Computed values

r²SCAN predicts that Lu4S5O3 (Cm) has a harmonic mean of the directional hole effective masses of 1.102 m₀, a shear modulus (VRH average) of 31.28 GPa, a VRH Young's modulus of 83.81 GPa, an isotropic Poisson ratio (VRH) of 0.340, a longitudinal acoustic velocity (polycrystalline average) of 4.394 km s⁻¹ and a transverse elastic wave velocity in the polycrystal of 2.164 km s⁻¹.

r²SCAN predicts that ordered InCuHfSe0.5S2.5 (Pm) has a harmonic mean of the directional hole effective masses of 0.463 m₀ and an enthalpy of mixing ΔH_mix from the P21/m end members InCuHfSe3 and InCuHfS3 of 7.339 meV atom⁻¹.

r2SCAN+D3(BJ) predicts that a nanosheet of cadmium iodide (R-3m) (3 layers) has a harmonic mean of the directional hole effective masses of 0.704 m₀.

r²SCAN gives Cd2HgZn2S5 (Cm) a harmonic mean of the directional hole effective masses of 0.350 m₀.

PBEsol predicts that SrCaSe3S (Aem2) has a harmonic mean of the directional hole effective masses of 0.421 m₀, a shear modulus (VRH average) of 28.74 GPa, a VRH Young's modulus of 72.61 GPa, a highest zone-center phonon frequency of the computed cell of 352.6 cm^-1, an enthalpy of mixing ΔH_mix from the P4/nbm end members SrCaSe4 and SrCaS4 of 13.06 meV atom⁻¹ and an isotropic Poisson ratio (VRH) of 0.263.

r²SCAN gives BiIn3S6 (P21/m) a harmonic mean of the directional hole effective masses of 3.490 m₀.

EV93 gives Cs2SrZn2S4 (C2/m) (remark: doubtful) a harmonic mean of the directional hole effective masses of 1.129 m₀.

mBEEF gives ZnWN2 (P63/mmc) a harmonic mean of the directional hole effective masses of 0.617 m₀.

rVV10 gives a nanosheet of ordered MoS1.5Te0.5 (C2/m) (1 layer) a harmonic mean of the directional hole effective masses of 4.156 m₀.

PBEsol gives Al2Si2SO5 (Cm) (remark: doubtful) a harmonic mean of the directional hole effective masses of 2.049 m₀.

TASK gives FeSeS (P2_1/c) a harmonic mean of the directional hole effective masses of 0.762 m₀.

LDA gives ordered ZnSe0.25Te0.25S0.5 (Cm) a harmonic mean of the directional hole effective masses of 0.317 m₀ and an enthalpy of mixing ΔH_mix from the Cm end members Zn4SeTe3 and Zn4SeS3 of 34.21 meV atom⁻¹.